Simulation summary

Calculations on CoHfP(101) surface (No. 62) with RPBE yield a DFT-RPBE adsorption energy Ead of molecularly adsorbed N2 of -0.96 eV. Calculations on Ru2PrB2(111) surface (No. 70) with RPBE yield a DFT-RPBE adsorption energy Ead of molecularly adsorbed N2 of -0.87 eV.